First-principles data

RuFeZn4 [Pmmm, #47] / SevenNet-0 (machine-learned potential) (remark: without LO-TO splitting) / highest optical phonon frequency at Γ 192 cm^-1